the fourth transition state in the aqueous cleavage of the Ge-O bond of Ge(OH)F2-OGe(OH)3 (a cluster model of GeO2) by acid hydrolysis with H3O⁺ (3 further explicit waters, etchant at 1 mol/L, associative path; at this point: Ge-O breaks and H transfer) was studied in ωB97M-V/SMD//B3LYP-D4, where its Wiberg bond index (WBI) for the Ge-O bond to the departing group equals 0.07, its IAO charge on the central Ge atom equals 1.85 e and its q$_{IAO}$(leaving O) equals -0.83 e.
Within ωB97M-V/SMD//B3LYP-D4, the first intermediate in the aqueous cleavage of the Ge-O bond of Ge(OH)3-OSiH3 (a cluster model of SiGe's oxide) by water (3 further explicit waters, in pure water, associative path; at this point: adduct) is found to have a Wiberg bond index (WBI) for the Ge-O bond to the departing group of 0.63, an IAO charge on the central Ge atom of 1.74 e and a q$_{IAO}$(leaving O) of -1.00 e.
the third transition state in the aqueous cleavage of the Ge-O bond of Ge(OH)2F-OGe(OH)3 (a cluster model of GeO2) by water (3 further explicit waters, in pure water, associative path; at this point: H transfer) was studied in ωB97M-V/SMD//B3LYP-D4, where its Wiberg bond index (WBI) for the Ge-O bond to the departing group equals 0.47, its IAO charge on the central Ge atom equals 1.77 e and its q$_{IAO}$(leaving O) equals -0.86 e.
the third intermediate in the aqueous cleavage of the Ge-O bond of Ge(OH)3-OGeH3 (a cluster model of GeO2) by H2O2 (keeping its O-O bond) (3 further explicit waters, etchant at 1 mol/L, associative path; at this point: adduct) was studied in ωB97M-V/SMD//B3LYP-D4, where its Wiberg bond index (WBI) for the Ge-O bond to the departing group equals 0.42, its IAO charge on the central Ge atom equals 1.72 e and its q$_{IAO}$(leaving O) equals -0.78 e.